DFT results

Q: What does HSE06+D3(BJ) give for BiAt (C2/m, monoclinic)?
A: The calculated widest gap near the Fermi level is 0.750 eV and the calculated gap between filled and empty levels is 0.750 eV.